Calculated properties

## titanium tin selenide (TiSn₂Se₆), 2D sheet
PBE results
work function: 5.63 eV

## titanium tin sulfide (TiSnS₄) (Imma, orthorhombic), (110) slab, d_slab = 5.0 Å
r2SCAN results
remark: doubtful: it includes the strain energy of another functional's geometry
surface energy: 0.34 J/m2

## silver copper oxide (AgCuO) (P4₃22, tetragonal), (100) slab, d_slab = 4.4 Å
PET-MAD-S 1.6 (machine-learned potential) results
surface energy: 0.84 J/m2

## Se (Pbam)
PBE+D3(BJ) results
density of states within about 0.4 eV of the Fermi level: 0.471 states/eV per atom

## NiB (nickel monoboride) (Cmcm, orthorhombic), (100) slab, d_slab = 7.2 Å
PBEsol results
density of states within about 0.2 eV of the Fermi level: 0.324 states/eV per atom

## PbFCl (Pmmn, orthorhombic), neutral vacancy on the chlorine sublattice (VCl), biaxially strained by -2% in the (100) plane, supercell of 24 atoms, pure-element chemical potentials
SevenNet-0 (machine-learned potential) results
formation energy: 1.98 eV

## Cd2SSe (R3m), F substituting for S, 1 in 7
PBEsol results
lattice constant a: 4.221 Å
lattice constant c: 20.51 Å
mean distance from the doped site to its 4 nearest neighbours: 2.671 Å
change in volume per atom: 0.693 %

## MoVS₂Se₂ (P3m1, trigonal)
LDA results
density of states within about 0.4 eV of the Fermi level: 0.418 states/eV per atom
largest spin moment on one atom: 0.017 μB